DFT results

compound  system  method  remark  log10 of the backward rate constant in s⁻¹ (300 °C, per site at unit coverages)
the reaction HCOOH* → CHOH* + O* on Mo(110) precovered with 10.7 O per nm²  1.12 nm² cell  harmonic transition-state theory on rev-vdW-DF2  this method missed its lab check on clean surfaces' barriers; the layer has a lower arrangement that the search missed; the barrier may be far too high, as the path may not begin at the reactant's lowest pose; counts from the reactant's rearranged layer; the top may be too high, as its layer is in a higher form than the reactant's  -6.4